Calculated properties

| formula | space group | theory | average distance d_avg from Cu to the 5 nearest atoms [angstrom] |
|---|---|---|---|
| CuBS2 | P2_1 | r²SCAN | 2.357 |